## In-Zn-O in the amorphous phase (In:Zn at. ratio 1:2), In atom (bonded to 6 O; 3.50 Å from the defect) at an O vacancy holding two H (charge 0; as two H on metals; the missing O was bonded to 1 In and 3 Zn; nearest metals Zn at 1.8 Å, In at 1.8 Å, Zn at 2.2 Å, Zn at 2.7 Å and In at 3.2 Å)
DFT-r2SCAN results
remark: not checked against measurements; a learned potential made the glass; with the core hole its sign may differ
initial-state In 1s binding-energy shift (relative to its element's mean in the defect-free film): -0.37 eV
initial-state In 1s binding-energy shift (relative to the same atom without the defect): -0.16 eV

## amorphous In-Ga oxide (In:Ga = 3:1), In atom (bonded to 5 O and 1 H; to 6 O without the defect; 2.09 Å from the defect) at interstitial H (charge -1; as H on metal; nearest metals In at 1.7 Å, In at 2.1 Å, In at 2.9 Å, Ga at 3.0 Å and In at 3.6 Å)
DFT-r2SCAN results
remark: not checked against measurements; a learned potential made the glass; usually not the lowest form at this charge; includes a lasting rearrangement of the glass; without the cell's charged background, about 0.2 eV higher per unit of positive charge; with the core hole its sign may differ
initial-state In 1s binding-energy shift (relative to its element's mean in the defect-free film): -0.07 eV
initial-state In 1s binding-energy shift (relative to the same atom without the defect): 0.05 eV

## amorphous In-Ga oxide (In:Ga = 2:1), In atom (bonded to 5 O; 2.54 Å from the defect) at interstitial H (charge -1; as a hydroxyl; nearest metals In at 2.5 Å, In at 2.6 Å, In at 2.7 Å, Ga at 2.8 Å and Ga at 3.1 Å)
DFT-r2SCAN results
remark: not checked against measurements; a learned potential made the glass; metals trap two of the electrons, and in HSE06 such forms are almost never as stable as charge +1; includes a lasting rearrangement of the glass; without the cell's charged background, about 0.2 eV higher per unit of positive charge; with the core hole its sign may differ
initial-state In 1s binding-energy shift (relative to its element's mean in the defect-free film): 0.51 eV
initial-state In 1s binding-energy shift (relative to the same atom without the defect): 0.44 eV

## amorphous multicomponent oxide with In, Ga and Zn cations in a mole ratio of 10:1:1, In atom (bonded to 6 O; 3.84 Å from the defect) at an O vacancy with one H 3.1 Å away (charge -1; as H on metal; the missing O was bonded to 4 In; the metals nearest to the vacant site are In at 1.7 Å, In at 1.9 Å, In at 2.2 Å, In at 3.1 Å and In at 3.7 Å)
DFT-r2SCAN results
remark: not checked against measurements; a learned potential made the glass; it may ionize in a larger cell; metals trap two of the electrons, and in HSE06 such forms are almost never as stable as charge +1; without the cell's charged background, about 0.2 eV higher per unit of positive charge; with the core hole its sign may differ
initial-state In 1s binding-energy shift (relative to its element's mean in the defect-free film): -0.05 eV
initial-state In 1s binding-energy shift (relative to the same atom without the defect): -0.05 eV

## amorphous multicomponent oxide with In, Ga and Zn cations in a mole ratio of 5:1:3, In atom (bonded to 5 O; 3.76 Å from the defect) at an O vacancy holding two H (charge 0; as two H on metals; the missing O was bonded to 2 In and 2 Zn; nearest metals In at 2.1 Å, Zn at 2.3 Å, In at 2.4 Å, Zn at 2.6 Å and Zn at 3.7 Å)
DFT-r2SCAN results
remark: not checked against measurements; a learned potential made the glass; with the core hole its sign may differ
initial-state In 1s binding-energy shift (relative to its element's mean in the defect-free film): -0.10 eV
initial-state In 1s binding-energy shift (relative to the same atom without the defect): -0.17 eV

## amorphous In-Zn oxide (In:Zn = 2:1), In atom (bonded to 5 O and 1 H; to 5 O without the defect; 2.31 Å from the defect) at an O vacancy holding two H (charge 0; as two H on metals; the missing O was bonded to 4 In; nearest metals In at 1.9 Å, In at 2.1 Å, In at 2.4 Å, In at 2.6 Å and In at 3.4 Å)
DFT-r2SCAN results
remark: not checked against measurements; a learned potential made the glass; with the core hole its sign may differ
initial-state In 1s binding-energy shift (relative to its element's mean in the defect-free film): 0.20 eV
initial-state In 1s binding-energy shift (relative to the same atom without the defect): -0.10 eV

## amorphous In-Ga-Zn oxide (In:Ga:Zn = 4:1:1), In atom (bonded to 5 O; to 4 O without the defect; 3.45 Å from the defect) at interstitial H (charge -1; as H on metal; nearest metals Zn at 1.7 Å, In at 1.8 Å, Ga at 2.8 Å, In at 3.3 Å and In at 3.4 Å)
DFT-r2SCAN results
remark: not checked against measurements; a learned potential made the glass; usually not the lowest form at this charge; without the cell's charged background, about 0.2 eV higher per unit of positive charge; with the core hole its sign may differ
initial-state In 1s binding-energy shift (relative to its element's mean in the defect-free film): -0.23 eV
initial-state In 1s binding-energy shift (relative to the same atom without the defect): -0.31 eV

## amorphous In-Ga-Zn oxide (In:Ga:Zn = 2:3:1), In atom (bonded to 6 O; 2.98 Å from the defect) at interstitial H (charge +1; as a hydroxyl; nearest metals Zn at 2.3 Å, Zn at 2.4 Å, Ga at 2.4 Å, Ga at 2.5 Å and In at 3.0 Å)
DFT-r2SCAN results
remark: not checked against measurements; a learned potential made the glass; without the cell's charged background, about 0.2 eV higher per unit of positive charge; with the core hole its sign may differ
initial-state In 1s binding-energy shift (relative to its element's mean in the defect-free film): 0.18 eV
initial-state In 1s binding-energy shift (relative to the same atom without the defect): 0.26 eV

## amorphous In-Ga oxide (In:Ga = 1:2), In atom (bonded to 5 O; 2.89 Å from the defect) at an O vacancy (charge 0; the missing O was bonded to 2 In and 1 Ga; nearest metals Ga at 1.6 Å, In at 1.7 Å, In at 2.7 Å, In at 2.9 Å and Ga at 3.4 Å)
DFT-r2SCAN results
remark: not checked against measurements; a learned potential made the glass; with the core hole its sign may differ
initial-state In 1s binding-energy shift (relative to its element's mean in the defect-free film): 0.37 eV
initial-state In 1s binding-energy shift (relative to the same atom without the defect): 0.22 eV

## amorphous In-Zn oxide (In:Zn = 5:1), In atom (bonded to 5 O; to 4 O without the defect; 2.65 Å from the defect) at interstitial H (charge +1; as a hydroxyl; nearest metals Zn at 2.4 Å, In at 2.7 Å, In at 2.8 Å, In at 3.0 Å and In at 3.5 Å)
DFT-r2SCAN results
remark: not checked against measurements; a learned potential made the glass; without the cell's charged background, about 0.2 eV higher per unit of positive charge; with the core hole its sign may differ
initial-state In 1s binding-energy shift (relative to its element's mean in the defect-free film): -0.24 eV
initial-state In 1s binding-energy shift (relative to the same atom without the defect): -0.57 eV

## amorphous multicomponent oxide with In, Ga and Zn cations in a mole ratio of 3:2:1, In atom (bonded to 6 O; 2.66 Å from the defect) at interstitial H (charge -1; as H on metal; nearest metals In at 1.8 Å, In at 1.9 Å, In at 2.7 Å, In at 3.0 Å and Zn at 3.2 Å)
DFT-r2SCAN results
remark: not checked against measurements; a learned potential made the glass; usually not the lowest form at this charge; without the cell's charged background, about 0.2 eV higher per unit of positive charge; with the core hole its sign may differ
initial-state In 1s binding-energy shift (relative to its element's mean in the defect-free film): 0.04 eV
initial-state In 1s binding-energy shift (relative to the same atom without the defect): 0.09 eV

## amorphous multicomponent oxide with In, Ga and Zn cations in a mole ratio of 3:1:1, In atom (bonded to 5 O; 2.89 Å from the defect) at interstitial H (charge +1; as a hydroxyl; nearest metals Zn at 2.4 Å, Zn at 2.4 Å, In at 2.7 Å, In at 2.9 Å and Ga at 3.0 Å)
DFT-r2SCAN results
remark: not checked against measurements; a learned potential made the glass; without the cell's charged background, about 0.2 eV higher per unit of positive charge; with the core hole its sign may differ
initial-state In 1s binding-energy shift (relative to its element's mean in the defect-free film): -0.06 eV
initial-state In 1s binding-energy shift (relative to the same atom without the defect): 0.07 eV